Computed values

| compound | space group | case | method | remark | result |
|---|---|---|---|---|---|
| wurtzite GaN | P63mc | Ca on Ga's site next to F on N's site, charge 0, spin 1/2, about C1 symmetry, nucleus: Ga with 3 N at 1.96 Å, with the most spin | hybrid DFT (HSE06) | this charge is never the stable one; the isotropic part lacks core polarization | principal value of A(⁶⁹Ga) closest to zero 2011 MHz; intermediate-magnitude principal value of the ⁶⁹Ga hyperfine tensor 2013 MHz; gallium-69 hyperfine parameter along the principal axis of strongest coupling 2307 MHz |
| amorphous GaZnO_x (Ga/Zn = 1/1) | - | 36 Ga atoms, defect-free, quenched sample 8 | LAK on r2SCAN geometries | such values missed their lab check; a learned potential made the glass | mean abs(C_Q) of Ga-71 over all sites 14.0 MHz; average absolute ⁷¹Ga NQCC (C_Q) across the 28 sites bonded to 4 O atoms 13.8 MHz; average absolute ⁷¹Ga NQCC (C_Q) across the 8 sites bonded to 5 O atoms 14.4 MHz |
| monoclinic HfO2 | P21/c | Nb on Hf's site next to interstitial H, net spin 1 μB at charge +1 and 0 μB at charge 0, in a metastable form at charge +1 | DFT (r2SCAN) | a lower electronic state was found; one vibration describes it poorly; the host also self-traps holes; from an extrapolated curve; such barriers missed their lab check, and real ones can be far lower | ΔEb for hole capture, q = 0 (classical, from potential energy curves along the configuration coordinate) 0.01 eV |
| β-Si3N4(0001) functionalized with 6.0 NH2 and 6.0 NH per square nanometer | - | reaction N-H* + N-Ta(NMe2)4* → (N)2Ta(NMe2)3* + HNMe2 (later ligand exchange; following N-H* + Ta(NMe2)5 → N-Ta(NMe2)4* + HNMe2; the grafted Ta is bonded to one NH of the surface), 1.50 nm² cell | rev-vdW-DF2//r2SCAN+rVV10 | r2SCAN+rVV10 missed its lab check on barriers; may be largely strain | Ea 1.41 eV; ΔE‡_rev (adsorbed products → TS) 0.78 eV |
| amorphous InGaZnO_x (In/Ga/Zn molar ratio 2/1/1) | - | O atom (neighbours Ga at 1.85 Å (which has 4 O), Zn at 1.99 Å (4 O), In at 2.12 Å (6 O), In at 2.33 Å (5 O)), defect-free, quenched sample 5, 1 eV broadening, energy scale calibrated to ZnO's measured peak | r2SCAN with a full core hole | such values missed their lab check; a learned potential made the glass | O K-edge absorption onset at a cross section of 0.25 Mb 532.60 eV; E_centroid (O K-edge XAS, 528–548 eV) 538.70 eV; photon energy of the 1st of 2 absorption maxima at the oxygen K edge 534.3 eV; E_peak (O K-edge XAS, 2nd of 2 peaks) 538.2 eV |
| amorphous InGaZnO_x (In/Ga/Zn molar ratio 1/3/6) | - | Zn atom (with a share of the trapped electrons; neighbours O at 1.95, 2.01 and 2.04 Å; nearest metal In at 2.60 Å; 4.8 Å from the defect) at interstitial H (charge -1; as a hydroxyl; nearest metals Ga at 2.5 Å, Zn at 2.7 Å, Ga at 2.8 Å, Zn at 2.9 Å and In at 2.9 Å) | HSE06 ΔSCF on r2SCAN geometries | not checked against measurements; a learned potential made the glass; metals trap two of the electrons, and in HSE06 such forms are almost never as stable as charge +1; includes a lasting rearrangement of the glass; without the cell's charged background, about 0.2 eV higher per unit of positive charge | Zn 2p chemical shift in binding energy, referenced to the average of all Zn sites in the defect-free film -0.02 eV |
| excess Ir atom in borophosphosilicate glass with B/Si = 3/14 and P/Si = 2/14 | - | charge -1, Fermi level at mid-gap, mean over cells' lowest sites | PBEsol on r2SCAN geometries | not checked against measurements; the glass is a bond-switching model | dissolution energy relative to bulk Ir 5.16 eV; incorporation energy relative to an isolated Ir atom -3.21 eV |
| sphalerite-type cadmium(II) telluride | - | Pb(Cd), net spin 0 μB at charge +2 and 1 μB at charge +1 | hybrid DFT (HSE06) | such barriers missed their lab check, and real ones can be far lower | Marcus barrier for electron capture in charge state +2 1.31 eV; ΔEb for hole capture, q = +1 (classical, from potential energy curves along the configuration coordinate) 0.04 eV; Eb (Marcus), hole capture, q = +1 0.04 eV |